Computed values

PET-OMAD-S (machine-learned potential) gives Na2CuSbS4 (space group I-42m) a minimum optical phonon frequency ω_min at the Γ point (imaginary modes negative) of 72.65 cm-1.
r²SCAN+D3(BJ) predicts that HfSn2S3Se3 (space group P3m1) has a minimum optical phonon frequency ω_min at the Γ point (imaginary modes negative) of 19.12 cm-1.
DFT-r2SCAN predicts that Cs2SrH4 (space group I4/mmm) has a minimum optical phonon frequency ω_min at the Γ point (imaginary modes negative) of 42.34 cm-1.
DFT (LDA) predicts that BiGa2Al3As6 (space group P3m1) has a minimum optical phonon frequency ω_min at the Γ point (imaginary modes negative) of -25.16 cm-1.
DFT-PBEsol predicts that Fe3Ge (space group Fm-3m) (+2% biaxial strain in the (110) plane) has a minimum optical phonon frequency ω_min at the Γ point (imaginary modes negative) of 199.3 cm-1.
rVV10 predicts that ZnBr2 (space group P-3m1) has a minimum optical phonon frequency ω_min at the Γ point (imaginary modes negative) of 71.03 cm-1.
PET-OMAD-S (machine-learned potential) predicts that cubic ReO3 (space group Pm-3m) has a minimum optical phonon frequency ω_min at the Γ point (imaginary modes negative) of 356.8 cm-1.
MACE-MPA-0 (machine-learned potential) gives NbVFe (space group Imma) a minimum optical phonon frequency ω_min at the Γ point (imaginary modes negative) of 108.4 cm-1.